Simulation summary

Compound, Symmetry, System, Functional, Remark, Result
the gas-phase dissociative electron attachment e⁻ + SbH2Br → SbH2 + Br⁻, -, -, PBE0-D3(BJ)//ωB97X-D3(BJ), not checked against measurements, thermochemical threshold energy at 0 K -0.55 eV
surface reaction Si₂H₆_ad → SiH₃SiH₂_ad + H_ad on Si-terminated MoSi₂(112) (tetragonal phase) in the presence of 7.3 coadsorbed O per nm², -, 1.24 nm² cell, r2SCAN+rVV10//rev-vdW-DF2, not checked against measurements; the surface itself rearranges; the layer rearranges into a lower form than its reference; the layer has a lower arrangement that the search missed; may include a further rebuilding of the surface, reaction energy (each species adsorbed separately) -0.93 eV
SiBr2I adsorbed on Si-terminated tetragonal WSi2(112), -, -, optB88-vdW//rev-vdW-DF2, the same calculation in rev-vdW-DF2 missed its lab check, "formation energy (against HBr(g), SiH4(g), HI(g) and H2(g)) -3.76 eV"
ruthenium aluminide, Pm3̄m, B hopping between interstitial positions, RPBE on rescaled r2SCAN geometries, not checked against measurements, migration barrier for diffusion in three dimensions (without zero-point energy) 1.31 eV; migration barrier for diffusion in three dimensions (with zero-point energy from r2SCAN) 1.26 eV
Sn on Ga's site with added F near the interface of amorphous SiO2 on amorphous InGaZnO4 (model 2), -, 6.3 Å into the amorphous InGaZnO4 from interface 1, HISS, one site in one model; shallow levels aren't counted; includes a wider rearrangement of the stack, stable charge across the gap of amorphous InGaZnO4 0.00 e
single copper adatom on suspended monolayer WSe₂ (1H polytype) without defects, -, -, rev-vdW-DF2 on r2SCAN+rVV10 geometries, the same calculation in r2SCAN+rVV10 missed its lab check, "binding energy (at its deepest site, against the free atom, positive if bound) 0.99 eV; energy relative to the free atom (at the transition state for passing through) 1.36 eV"
Sn-substituted ZrO₂ with the tetragonal P42/nmc structure and an Sn cation fraction of 18.8%, -, "stress-free, one quasi-random Zr26Sn6O64 cell", DFT-r2SCAN, the same calculation in r2SCAN+rVV10 missed its lab check, energy relative to the polar Pca21 phase 21.8 meV per formula unit
amorphous In-Ga-Zn oxide (In:Ga:Zn = 1:3:2), -, "Zn atom (bonded to 4 O and 1 H; to 4 O without the defect; 2.19 Å from the defect) at interstitial H (charge -1; as H on metal; nearest metals In at 1.8 Å, Zn at 2.2 Å, Zn at 2.9 Å, Zn at 2.9 Å and Ga at 3.1 Å)", DFT-r2SCAN, such values missed their lab check; a learned potential made the glass; usually not the lowest form at this charge; includes a lasting rearrangement of the glass, quadrupole coupling C_Q of ⁶⁷Zn 39.9 MHz; field-gradient asymmetry η 0.59
reaction Ru(C2H5)Cp(CO)2(g) + 7/2 N2H4(g) → Ru(s) + 7 HCN(g) + 2 CO(g) + 17/2 H2(g), -, -, r2SCAN+rVV10//rev-vdW-DF2, "this method missed its lab check, putting depositions too far uphill", electronic reaction energy 11.53 eV; reaction free energy with each gas at 1 bar (200 °C) 0.46 eV; reaction free energy with each gas at 1 bar (300 °C) -1.35 eV; reaction free energy with each gas at 1 bar (400 °C) -3.17 eV
titanium aluminide, P4/mmm, "L10 structure, in tension along [001], other stresses relaxed", DFT-r2SCAN, -, strain energy (at 1% tensile strain) 0.7 meV/atom; strain energy (at 2.5% tensile strain) 4.1 meV/atom; strain energy (at 5% tensile strain) 16.2 meV/atom; strain energy (at 7.5% tensile strain) 35.9 meV/atom; strain energy (at 10% tensile strain) 62.2 meV/atom; strain energy (at 12.5% tensile strain) 94.5 meV/atom
amorphous InGaZnO₄ generated with a cooling rate of 270 K/ps, -, "In atom (bonded to 4 O at 2.04 to 2.08 Å), defect-free, quenched sample 5", DFT-r2SCAN, "such values missed their lab check, which had only other elements; a learned potential made the glass", quadrupole coupling C_Q of ¹¹⁵In -280 MHz; field-gradient asymmetry η 0.41
Cl occupying the oxygen site in amorphous 1:1:4 In-Ga-Zn oxide, -, "at an O site originally bonded to Zn at 1.97 Å, Zn at 1.97 Å, In at 2.08 Å, In at 2.48 Å", HISS, a learned potential made the glass; not checked against measurements; one site in one model; includes a lasting rearrangement of the glass, "reaction energy of filling the O vacancy (negative if favourable) (from ½Cl2, charge 0 when empty and +1 when filled, Fermi level at the conduction band minimum) -1.65 eV; reaction energy of filling the O vacancy (negative if favourable) (from ½Cl2, charge +2 when empty and +1 when filled, Fermi level at the conduction band minimum) -2.64 eV"